Simulation summary

Within r2SCAN+rVV10, a vacuum-separated Hf0.5Zr0.5O2 (-111) slab containing 6 cation layers and constructed from the monoclinic structure (space group P21/c) (Hf and Zr in alternate planes, bare, 2 Sm on Hf sites and 1 O vacancy per 44 Å² cell, dopants in the second cation layer) (remark: not checked against measurements; includes a move of the O vacancy to the surface) is found to have a solution energy (taking up bixbyite Sm2O3 and giving off monoclinic HfO2) of 0.259 eV per Sm and a change on doping in the vacuum-level step (face near the dopants minus far face) of -0.24 eV.